- hydroxylated monoclinic ZrO2(-111) with 4.5 bridging OH nm⁻², tetrakis(dimethylamido)hafnium adsorbed on a full inhibitor layer of aniline (bound by aniline + OH* → C6H6N* + H2O; 2.3 per nm²), less one molecule per cell,, 1.33 nm² surface unit cell: transition-state theory on r2SCAN+rVV10 (remark: not checked against measurements; with estimated vibrations) molecular desorption activation energy from the local Arrhenius slope at 250 °C 1.04 eV, log10 of the frequency factor for molecular desorption in s⁻¹ at 250 °C 19.1, log10(k_des/s⁻¹) for molecular desorption at 150 °C 6.6, log10(k_des/s⁻¹) for molecular desorption at 250 °C 9.0, log10(k_des/s⁻¹) for molecular desorption at 350 °C 10.6